DFT results

With optB88-vdW, we obtain for W2IrRh (Cmmm, orthorhombic) a heat of formation of -0.24 eV atom⁻¹.